Simulation summary

compound & space group & case & theory & remark & result \\
\hline
1T-zirconium(IV) telluride & P$\bar{3}$m1 & electrons as charge carriers & r2SCAN + SOC & The undoped crystal's own electrons and holes change the coefficient by 10 μV/K or more up to 10²¹ per cm³ at 300 K, up to 10²¹ at 600 K and up to 10²¹ at 900 K, and the second set's often at heavier doping and lower temperature too. Those values hang on the overlap, and on giving electrons and holes the same relaxation time. r2SCAN can close a real gap. HSE06 gives these bands no gap & (PF/τ)_max (300 K) 6.3 ×10¹⁰ W/(m K² s); (PF/τ)_max (600 K) 17 ×10¹⁰ W/(m K² s); (PF/τ)_max (900 K) 27 ×10¹⁰ W/(m K² s) \\
Cu$_{3}$TaTeSe$_{2}$S & Cm & - & r2SCAN meta-GGA & - & C44 24.1 GPa; C55 22.5 GPa; C66 31.0 GPa; C15 1.4 GPa; C25 3.4 GPa; C35 3.7 GPa \\
ZnPdTeO$_{6}$ & P$\bar{3}$1c & - & r2SCAN meta-GGA & - & closest Te–O contact distance 1.94 Å; closest Pd–O contact distance 1.99 Å; closest Zn–O contact distance 2.14 Å \\
triclinic dibasic calcium phosphate & P1 & - & r2SCAN meta-GGA & signs depend on the cell's orientation & piezo coefficient d21 0.1 pC/N; piezo coefficient d22 0.4 pC/N; piezo coefficient d23 -0.5 pC/N; piezo coefficient d24 4.5 pC/N; piezo coefficient d25 0.3 pC/N; piezo coefficient d26 -1.0 pC/N \\